Q: What does r2SCAN shifted to the HSE06 gap give for AgZn2WO6 [P21/c]?
A: The direct absorption at 589 nm is 6.7 per μm.

Q: What does r2SCAN+rVV10 shifted to the HSE06 gap give for RbGeH [P21/m]?
A: The direct absorption at 589 nm is 16 per μm.

Q: What does r2SCAN+rVV10 shifted to the HSE06 gap give for CsAgZnCl5 [C2/c]?
A: The direct absorption at 589 nm is 9.9 per μm.

Task: estimate the r2SCAN shifted to the HSE06 gap result for BiSc2OsO8 [Cmmm].
Answer: direct absorption at 589 nm 43 per μm

Q: What does r2SCAN shifted to the HSE06 gap give for Ag3OF2 [C2/m]?
A: The direct absorption at 589 nm is 42 per μm.

Task: estimate the r2SCAN shifted to the HSE06 gap result for NaGeH [P21/m].
Answer: direct absorption at 589 nm 13 per μm

Q: What does r2SCAN shifted to the HSE06 gap give for Mg3CrN3 [P63/mmc]?
A: The direct absorption at 589 nm is 7.9 per μm.

Task: estimate the r2SCAN+U shifted to the HSE06 gap result for Li2Mn5O10 [P-1].
Answer: direct absorption at 589 nm 7.2 per μm

Q: What does r2SCAN shifted to the HSE06 gap give for CaAg2GaF8 [P2/m]?
A: The direct absorption at 589 nm is 0.063 per μm and the efficiency of an ideal solar cell 0.5 μm thick by direct absorption is 16.3 %.

Task: estimate the r2SCAN+rVV10 shifted to the HSE06 gap result for Pr2OCl3 [C2/m] (remark: 4f levels left out).
Answer: direct absorption at 589 nm 14 per μm

Q: What does r2SCAN+rVV10 shifted to the HSE06 gap give for CsRbZn2Sb2 [P-3m1]?
A: The direct absorption at 589 nm is 16 per μm.

Q: What does r2SCAN shifted to the HSE06 gap give for CaIrTeO6 [P-31c]?
A: The direct absorption at 589 nm is 14 per μm.

Q: What does r2SCAN+rVV10 shifted to the HSE06 gap give for FeAt2 [Ibam]?
A: The direct absorption at 589 nm is 24 per μm.

Task: estimate the r2SCAN shifted to the HSE06 gap result for LiLa2TcO6 [P21/c].
Answer: direct absorption at 589 nm 10 per μm

Task: estimate the r2SCAN+rVV10 shifted to the HSE06 gap result for C28H30N4O2S2 [P-1].
Answer: direct absorption at 589 nm 7.5 per μm

Task: estimate the r2SCAN+U shifted to the HSE06 gap result for Sr4VMoO8 [C2/m].
Answer: direct absorption at 589 nm 28 per μm and efficiency of an ideal solar cell 0.5 μm thick by direct absorption 26.5 %